Simulation summary

Within HSE06 on r²SCAN geometries, SnO2 (P42/mnm) with a substitutional iodine concentration of 1.7×10²¹ cm⁻³ (3.12% of the oxygen positions) (periodic array of neutral dopants, undoped r2SCAN lattice, site symmetry m, no SOC) (remark: not checked against measurements; the host is distorted throughout the cell; another form is close in energy, and other methods may prefer it) is found to have a calculated mean energy of the I p level in the gap (above the valence band edge) of 0.64 eV, a calculated bottom of the I p level in the gap (above the valence band edge) of 0.51 eV, a calculated top of the I p level in the gap (above the valence band edge) of 0.77 eV, a filling of the I p level in the gap of 100 % and a share on I of the I p level in the gap of 34 %.